{"formula": "defect complex of an oxygen vacancy and an added sulfur atom near the a-Al2O3/a-In3GaZn2O8 heterointerface", "case": "0.4 Å from interface 1 on the amorphous Al2O3 side", "xc": "TASK", "remark": "one site in one model; one charge is only metastable; the same calculation in HSE06 missed its lab check", "E(+3/+2) − EV, with EV of amorphous In3GaZn2O8 [eV]": -0.40}
{"formula": "interstitial H near the interface of amorphous HfO2 on amorphous In3GaZn2O8", "case": "3.0 Å into the amorphous In3GaZn2O8 from interface 1, bonded to 1 O at charge +1, bonded to 1 Ga + 1 In at charge -1", "xc": "HISS", "remark": "one site in one model; a metastable level in HSE06; the same calculation in HSE06 missed its lab check", "E(0/-1) − EV, with EV of amorphous In3GaZn2O8 [eV]": 2.01}